When the (101̄1) La₂PtAl₆Si₄ surface in R3̄m (thickness t = 7.2 Å) is calculated with PBEsol, the electronic DOS in a window of about ±0.2 eV centered on the Fermi energy is 0.349 states/eV per atom.

When the (101̄0) La₃RhNi₂Sn₃ surface in P6̄2m (thickness t = 19.2 Å) is calculated with BEEF-vdW, the electronic DOS in a window of about ±0.2 eV centered on the Fermi energy is 0.506 states/eV per atom.

We ran LDA on the (001) Al₁₂Si surface in Im3̄ (thickness t = 3.8 Å) (remark: doubtful) and found that its electronic DOS in a window of about ±0.2 eV centered on the Fermi energy is 0.725 states/eV per atom.

When Ir₃RhAl₄ in I4/mmm is calculated with HSE12, the electronic DOS in a window of about ±0.2 eV centered on the Fermi energy is 0.172 states/eV per atom.